Computed values

MgPbPAs (R3m) | PET-MAD-S 1.6 (machine-learned potential) | formation energy -0.2 eV/atom
PbCaF4 (R-3m) | DFT-PBE | formation energy -3.1 eV/atom
TaVB2 (R-3m) | DFT (LDA) (remark: doubtful: it includes the strain energy of another functional's geometry) | formation energy -0.5 eV/atom
HfWN2 (P-3m1) | DFT (r2SCAN) | formation energy -0.9 eV/atom
SrCeH6 (R-3m) | MACE-MPA-0 (machine-learned potential) | formation energy -0.5 eV/atom
AlGa2N3 (P3m1) | DFT (r2SCAN) | formation energy -1.0 eV/atom
SnC2O6 (C222) | MACE-MPA-0 (machine-learned potential) (remark: doubtful: it relaxed to a cell whose proportions differ from the given one's by over 8%) | formation energy -1.1 eV/atom
ditantalum pentoxide (Cmmm) | DFT-PBEsol | formation energy -2.9 eV/atom; vs experiment: Ta2O5 (phase not stated): formation enthalpy = -2047 kJ/mol, or -3.0308 eV/atom (298 K)